Task: estimate the HSE06 on r2SCAN geometries result for an O atom (neighbours Ga at 1.86 Å (which has 4 O), Zn at 1.98 Å (2 O), Zn at 2.01 Å (5 O), In at 2.30 Å (5 O); 3.09 Å from the defect) at an O vacancy (charge +1; the missing O was bonded to 2 In, 1 Ga and 1 Zn; nearest metals Zn at 1.7 Å, Ga at 1.9 Å, In at 2.3 Å, In at 2.7 Å and Zn at 3.8 Å) in amorphous InGaZnO4 of low density (5.53 g/cm³) (remark: a learned potential made the glass; this form is never the stable one in HSE06).
Answer: net s spin on the atom (in its PAW sphere) 0.005 electrons and net p spin on the atom (in its PAW sphere) 0.055 electrons